compound  space group  measured  method  result
B2O3  I213  B2O3 (amorphous, vitreous): density 1.844 g/cm³ (298 K); B2O3 (phase not stated): cohesive energy 3145.7 kJ/mol (298 K, enthalpy of atomisation at 298.15 K)  DFT (r2SCAN)  density 1.49 g/cm^3; cohesive energy of the solid 6.68 eV atom⁻¹
Sr2BiH  P4/mmm  -  r2SCAN+rVV10  density 5.17 g/cm^3; energy relative to competing phases 111 meV/atom; cohesive energy of the solid 3.09 eV atom⁻¹
barium hexafluoroplumbate (BaPbF$_{6}$)  R$\bar{3}$m  -  DFT-PBE  density 5.69 g/cm^3; energy relative to competing phases -88 meV/atom; cohesive energy of the solid 4.16 eV atom⁻¹
Ba$_{4}$Fe$_{2}$O$_{11}$Po$_{2}$  Cm  -  DFT (r2SCAN)  density 6.53 g/cm^3; cohesive energy of the solid 4.89 eV atom⁻¹